Cu2Bi2HfO4SeS (space group Cmcm, No. 63)
functional: MACE-MPA-0 (machine-learned potential)
E_f: -1.46 eV/atom

SiBiSe3 (space group R-3, No. 148)
functional: optPBE-vdW
E_f: -0.42 eV/atom

FeRh2Ga3 (space group P4/mmm, No. 123)
functional: r2SCAN
E_f: -0.44 eV/atom

Sr2HfTiO6 (space group P4mm)
functional: MACE-MPA-0 (machine-learned potential)
E_f: -3.40 eV/atom